Formula	Case	Functional	¹³C Fermi contact term a [MHz]	Axial component b of the carbon-13 hyperfine tensor (A∥ = a + 2b) [MHz]	Voronoi atomic spin population ρ [electrons]
4H-SiC	Mg_Si-P_Si associate, 4H polytype, charge +1, spin 1, on the quasi-cubic site of Si and the quasi-cubic site of Si, about C1 symmetry, nucleus: C with 3 Si at 1.83 to 1.84 Å and 1 Mg at 2.10 Å, 3.42 Å from the atom with the most spin	DD-PBE0 on HSE06 geometries	11.5	9.73	0.206